ScAu₄Zn₂Al intermetallic [R3̄m] was studied in r²SCAN, where its ΔEf equals -0.45 eV per atom.
the cesium magnesium scandium fluoride CsMgScF₆ [Imma] was studied in r²SCAN, where its ΔEf equals -3.89 eV per atom.
the thallium holmium telluride TlHoTe₂ [R3̄m] was studied in r2SCAN+rVV10, where its ΔEf equals -1.23 eV per atom.
Within r2SCAN+rVV10, C20H10O2 [C2/c] is found to have a ΔEf of -0.06 eV per atom.
Y2Au4In3 [P-3m1] was studied in r²SCAN, where its ΔEf equals -0.64 eV per atom.
Within r2SCAN+U, Sr₅Cr₃O₁₂F [P6₃] is found to have a ΔEf of -2.80 eV per atom.
In₂(BF₄)F [Cm] was studied in r2SCAN+rVV10, where its ΔEf equals -2.49 eV per atom.
Within r2SCAN+U, MgGe₄V₂O₁₂ [P1] is found to have a ΔEf of -2.17 eV per atom.